DFT results

* atomic N adsorbed on Rh(111) precovered with 7.0 Cl per nm², 1.01 nm² cell: rev-vdW-DF2 q_ads (Bader) -0.62 e, adsorption-induced work function change 0.14 eV, highest harmonic vibrational frequency of the adsorbate 550 cm-1
* rock-salt-structured MgO with Mg-site Be substitution (4 in 16 f.u.), one quasi-random cell, (111) film at -1% biaxial strain, space group P1, pseudocubic axes a ≤ b ≤ c: r2SCAN+rVV10 (remark: this method missed its lab check; for one orientation of the dopants; r2SCAN+rVV10 missed a lab check of how strain shifts anatase's soft mode) soft-mode wavenumber along a 400 cm-1, frequency of the b-polarised soft phonon 377 cm-1, soft-mode frequency ωs in the c direction 409 cm-1, a-axis soft-mode contribution normalized to the a-axis ionic dielectric constant 0.11, soft-mode fraction of the ionic dielectric tensor component ε_ion,bb 0.08, soft-mode fraction of the ionic dielectric constant along c 0.07
* gaseous Si(SiH3)3, name: tris(silyl)silicon: r2SCAN-D4//ωB97X-D3(BJ) (remark: not checked against measurements) vertical ionization potential 7.93 eV, vertical electron affinity (VEA) 1.61 eV, adiabatic electron affinity Eea 2.36 eV, VDE (anion) 3.19 eV
* gaseous Al(vinyl)Cl2⁻, doublet, anion of: dichloro(vinyl)aluminium: ωB97X-D3(BJ) distance from the aluminum centre to a ligand carbon atom 1.984 angstrom, distance from the aluminum centre to a ligand chlorine atom 2.209 angstrom, bond angle ∠(C–Al–Cl) 108 degrees, Cl–Al–Cl angle 108 degrees
* parallel bilayer of InSe in AbbA AbbA stacking, under a vertical pressure of 1 GPa, sites lettered from the bottom, anions in capitals: optB86b-vdW (remark: not checked against measurements; sensitive to the choice of valence shells) energy (enthalpy) relative to AbbA BccB stacking 157.68 meV per unit cell, vertical separation between the closest atomic planes of neighboring layers 3.571 angstrom
* [CuI(H2O)3] species in an aqueous medium, tetrahedral, singlet: B3LYP-D4/C-PCM with 12 explicit outer waters average first-shell Cu–I distance 2.574 angstrom, mean Cu–O(H2O) bond length 2.201 angstrom, number of H-bonds donated to outer-shell waters 6, nHB accepted from outer-shell waters 6
* reaction W((CH3)3CN)2(N(CH3)2)* → W((CH3)3CN)2* + N(CH3)2* on W(110): r2SCAN+rVV10//rev-vdW-DF2 (remark: the same calculation in rev-vdW-DF2 missed its lab check) activation barrier relative to the adsorbed reactant 1.01 eV
* amorphous 3:1:2 indium-gallium-zinc oxide, O atom (bonded to 3 In and 1 Zn; 2.48 Å from the defect) at an O vacancy holding two H (charge 0; as two H on metals; the missing O was bonded to 2 In and 1 Ga; nearest metals Ga at 1.8 Å, In at 2.1 Å, In at 2.4 Å, Ga at 3.4 Å and Zn at 3.5 Å): LAK on r2SCAN geometries (remark: such values missed their lab check; a learned potential made the glass) ¹⁷O QCC (C_Q) 3.66 MHz
* the reaction Pt(CH3)2(cod)* → Pt(cyclo[CH2CH2CHCHCH2CHCHCH])(CH3)2* + H* on Si-terminated PtSi(011) (axes b < a < c), cod: 1,5-cyclooctadiene: harmonic transition-state theory on rev-vdW-DF2 (remark: this method missed its lab check on barriers; it probably has a faster way to split) log10 k_fwd (s⁻¹) at 200 °C 0.4, log10 k_fwd (s⁻¹) at 300 °C 2.6, log10 k_fwd (s⁻¹) at 400 °C 4.2, log10(k_rev/s⁻¹) at 300 °C, per site at unit coverages -1.9, log10 of the fraction of gas-phase collisions with the surface that lead to reaction at 300 °C 0.0
* single aluminum atom substituted into the ruthenium lattice 4.6 Å beneath the (10-10) face: RPBE on rescaled rev-vdW-DF2 geometries (remark: the same calculation in rev-vdW-DF2 missed its lab check on pure metals) Al_Ru defect formation energy with chemical potentials from solid Al and solid Ru -0.66 eV
* an isolated pair of neutral Zn and Lu atoms, lowest electronic state found: scalar-relativistic r2SCAN excitation energy from the lowest to the next electron configuration found at 0.35 Å 0.80 eV, excitation energy from the lowest to the next electron configuration found at 0.4 Å 0.12 eV, excitation energy from the lowest to the next electron configuration found at 0.45 Å 0.50 eV, excitation energy from the lowest to the next electron configuration found at 0.5 Å 0.56 eV, excitation energy from the lowest to the next electron configuration found at 0.7 Å 0.63 eV, excitation energy from the lowest to the next electron configuration found at 0.8 Å 0.95 eV
* isolated system of one neutral neon atom and one neutral antimony atom, lowest electronic state found, spin-unrestricted: scalar-relativistic r2SCAN 2M_S at R = 0.5 Å 1, 2M_S at R = 0.6 Å 1, 2M_S at R = 0.7 Å 1, 2M_S at R = 0.8 Å 1, 2M_S at R = 0.9 Å 1, 2M_S at R = 1 Å 1
* CH3N* on Si-terminated IrSi(011) (setting with b < a < c): optB88-vdW//rev-vdW-DF2 (remark: the same calculation in rev-vdW-DF2 missed its lab check) E_form (ref. CH4(g), NH3(g), H2(g)) 1.20 eV
* gaseous TiCl(NH2)2, name: diamidochlorotitanium: r2SCAN-D4//ωB97X-D3(BJ) (remark: not checked against measurements; a ground state's spin is unsure) adiabatic electron affinity Eea 0.41 eV, VDE (anion) 0.87 eV
* low-density a-InGaZnO4 (ρ = 5.53 g/cm³), O atom (bonded to 1 Ga and 3 Zn; 3.14 Å from the defect) at an O vacancy holding one H (charge -1; as H on metal; the missing O was bonded to 1 Ga and 3 Zn; nearest metals Zn at 2.0 Å, Ga at 2.2 Å, Zn at 2.5 Å, Zn at 2.5 Å and Zn at 2.7 Å): r2SCAN meta-GGA (remark: such values missed their lab check; a learned potential made the glass; it may ionize in a larger cell; metals trap two of the electrons, and in HSE06 such forms are almost never as stable as charge +1) ¹⁷O QCC (C_Q) 2.86 MHz, EFG asymmetry parameter η 0.36
* reaction of GeF3-H with F⁻ in water that breaks the Ge–H bond, 3 further explicit waters, etchant at 1 mol/L, associative path: ωB97M-V/C-PCM//B3LYP-D4 (remark: this method missed its lab check; no saddle was found, so a constrained structure stands in for it) G_rel of the Ge–O bond-forming, H-transfer transition state TS1 (25 °C, zero at separated reactants) 48.6 kJ/mol
* monoclinic ZrO2 (P21/c), Mg on Zr's site next to a vacancy of O, in its lowest form at each charge: DD-r2SCAN (remark: a doubtful electronic state; not checked against measurements) relaxation volume ΔV_rel of the -1 charge state, Fermi energy at the valence band edge 0.0 Å³, defect relaxation volume in charge state -1 at EF = E_CBM -0.3 Å³
* an O vacancy with added F near the interface of amorphous HfO2 on amorphous In2O3, 1.0 Å into the amorphous HfO2 from interface 1: HISS (remark: one site in one model; a lower structure may be missing; not checked against measurements) ΔE_pass relative to F2 molecules, EF at mid-gap of a-In2O3 (negative = exothermic) -3.51 eV, E_reaction (passivation by HF, −1/2 H2) at EF = E_midgap of a-In2O3, negative for exothermic -0.47 eV
* amorphous GaZnO_x (Ga/Zn = 2/1), Ga atom (bonded to 4 O at 1.82 to 1.93 Å) (the lower in coupling of 2 such), defect-free, quenched sample 2: HSE06 on r2SCAN geometries (remark: such values missed their lab check; a learned potential made the glass) C_Q(⁷¹Ga) 24.0 MHz
* Mo(110) with half a monolayer of O adsorbed at three-fold hollows in a (2×1) pattern, N atom (in C8H24N4Ta; bonded to 2 C and Ta; one of 3 alike) of reacted Ta(NMe2)5 (split into C8H24N4Ta (on Mo and O) and C2H6N (on Mo)), coverage 0.89 per nm²: r2SCAN ΔSCF on r2SCAN+rVV10 geometries (remark: not checked against measurements; other products may be lower) initial-state part of the N 1s shift (relative to N bonded to 2 C and Ta in gaseous Ta(NMe2)5, the mean over its unlike such atoms, after adding the adsorbate-free surface's work function) 2.43 eV
* reaction SiH3Cl* → SiH3* + Cl* on Si-terminated C54-TiSi2(111) precovered with 10.3 Cl per nm², 1.36 nm² cell: optB88-vdW//rev-vdW-DF2 (remark: not checked against measurements; the surface itself rearranges; the layer rearranges into a lower form than its reference; the layer has a lower arrangement that the search missed; may include a further rebuilding of the surface) ΔE_rxn (species adsorbed separately) 0.86 eV
* interstitial H in amorphous In-Ga-Zn oxide (In:Ga:Zn = 1:4:1), charge -1, as a hydroxyl whose O is bonded to In at 2.08 Å, Ga at 2.13 Å, In at 2.36 Å, with the next O 2.16 Å from H: r2SCAN meta-GGA (remark: a learned potential made the glass; this method's wavenumbers just missed their lab check) harmonic O–H stretch wavenumber 3722 cm-1, d(O–H) 0.965 angstrom, Bader atomic charge of H 0.59 e
* amorphous In-Ga oxide (In:Ga = 3:1), O atom (bonded to 3 In and 1 Ga; 2.90 Å from the defect) at interstitial H (charge -1; as a hydroxyl; nearest metals Ga at 2.4 Å, Ga at 2.5 Å, In at 2.7 Å, Ga at 2.8 Å and In at 3.0 Å): HSE06 on r2SCAN geometries (remark: such values missed their lab check; a learned potential made the glass; it may ionize in a larger cell; metals trap two of the electrons, and in HSE06 such forms are almost never as stable as charge +1; includes a lasting rearrangement of the glass; the sign means little, as η is near 1) ¹⁷O QCC (C_Q) -2.28 MHz
* cadmium-doped ZnO, hexagonal BN-like polymorph with planarity enforced, 33.3% cation-site doping, stress-free, one quasi-random Zn32Cd16O48 cell: DFT-LDA (remark: not checked against measurements) energy relative to the wurtzite-type (B4) structure 100.5 meV per formula unit